First-principles data

1. the reaction RuCl4* + Al* → RuCl3* + AlCl* on Ru(0001): harmonic transition-state theory on r2SCAN+rVV10//rev-vdW-DF2 (remark: the same calculation in rev-vdW-DF2 missed its lab check on barriers; further bonds break past the saddle) log10 of the forward rate constant in s⁻¹ at 200 °C, per site at unit coverages 8.5, log10 of the forward rate constant in s⁻¹ at 300 °C, per site at unit coverages 9.3, log10 of the forward rate constant in s⁻¹ at 400 °C, per site at unit coverages 9.8, log10 of the reverse rate coefficient in s⁻¹ per surface site at 300 °C, for unit coverages of the reacting species 6.8